Calculated properties

Q: What does RPBE on r2SCAN+rVV10 geometries give for a short-circuited Mo(110)/Hf0.5Zr0.5O2(001)/Mo(110) capacitor with a polar Pca2_1 film (8 cation planes thick, ordered alloy, bcc Mo strained to fit the film, abrupt single-domain model, polarization counted from cubic fluorite, with Mg in place of all the outermost cations and 1 O removed for each outermost cation at its top interface, polarized away from the top interface) (remark: not checked against measurements; the film became distorted at an interface)?
A: The change in electron barrier height at the top interface relative to the stoichiometric interface is 0.94 eV.

Task: estimate the RPBE on r2SCAN+rVV10 geometries result for a wurtzite Al0.67Sc0.33N(0001) film sandwiched between two W(110) electrodes under short-circuit boundary conditions (8 cation planes thick, ordered alloy with zigzag chains of the rarer cation, bcc W strained to fit the film, abrupt single-domain model, with 1 N added for each outermost cation at its top interface, polarized away from the top interface) (remark: not checked against measurements; an electrode reconstructed).
Answer: change in electron barrier height at the top interface relative to the stoichiometric interface 1.30 eV

Task: estimate the TASK on r2SCAN+rVV10 geometries result for a shorted capacitor of polar (Pca21) Hf0.5Zr0.5O2 (001) between W(110) electrodes (8 cation planes thick, ordered alloy, bcc W strained to fit the film, abrupt single-domain model, polarization counted from cubic fluorite, with Ta in place of all the outermost cations and 1/2 O added for each outermost cation at its top interface, polarized away from the top interface) (remark: not checked against measurements).
Answer: change in electron barrier height at the top interface relative to the stoichiometric interface 0.53 eV

Q: What does LDA on r2SCAN+rVV10 geometries give for a shorted capacitor of wurtzite Al0.67Sc0.33N (0001) between Ti-ended TiN(111) electrodes (8 cation planes thick, ordered alloy with zigzag chains of the rarer cation, rock-salt TiN strained to fit the film, single domain, with Y in place of all the outermost cations at its top interface, polarized toward the top interface) (remark: not checked against measurements; the electrode is strained by up to 5.6%; an interface reacted)?
A: The change in electron barrier height at the top interface relative to the stoichiometric interface is -0.67 eV.

Task: estimate the TASK on r2SCAN+rVV10 geometries result for a wurtzite AlN(0001) film sandwiched between two Pt(111) electrodes under short-circuit boundary conditions (8 cation planes thick, fcc Pt strained to fit the film, abrupt single-domain model, with 1/3 N removed for each outermost cation at its top interface, polarized away from the top interface) (remark: not checked against measurements; an electrode reconstructed; an electrode reconstructed in the reference capacitor).
Answer: change in electron barrier height at the top interface relative to the stoichiometric interface -0.68 eV

Task: estimate the PBEsol on r2SCAN+rVV10 geometries result for a polar Pca2_1 Hf0.5Zr0.5O2(001) slab between the N faces of two TiN(111) electrodes shorted together (8 cation planes thick, ordered alloy, rock-salt TiN strained to fit the film, abrupt single-domain model, polarization counted from cubic fluorite, with 1 O added for each outermost cation at its top interface, polarized toward the top interface) (remark: not checked against measurements; an electrode reconstructed; an electrode reconstructed in the reference capacitor).
Answer: change in electron barrier height at the top interface relative to the stoichiometric interface -1.85 eV

Task: estimate the r2SCAN+rVV10 result for a shorted Hf0.5Zr0.5O2-based FeCAP (Pca21 phase, (111) orientation) with Pt(111) electrodes (6 cation planes thick, ordered alloy, fcc Pt strained to fit the film, abrupt single-domain model, polarization counted from cubic fluorite, with 1/2 N added for each outermost cation at its top interface, polarized toward the top interface) (remark: not checked against measurements; an electrode reconstructed; an electrode reconstructed in the reference capacitor).
Answer: change in electron barrier height at the top interface relative to the stoichiometric interface -0.31 eV